{"formula": "monoclinic CaHf(PO₄)₂", "sg": "C2/m", "xc": "r2SCAN shifted to the HSE06 gap", "long-wavelength index of refraction": 1.68, "ε_inf": 2.82, "refractive index at 589 nm": 1.70, "zero-frequency electronic birefringence Δn(0)": 0.041, "Δn at 589 nm": 0.044, "Abbe number (νd)": 63}
{"formula": "Sc2NbZn6", "sg": "P6/mmm", "xc": "DFT (r2SCAN)", "Im ε_inter at ħω = 0.5 eV": 25, "Im ε_inter at ħω = 0.75 eV": 46, "Im ε_inter at ħω = 1 eV": 36, "Im ε_inter at ħω = 1.25 eV": 27, "Im ε_inter at ħω = 1.5 eV": 20, "Im ε_inter at ħω = 2 eV": 14}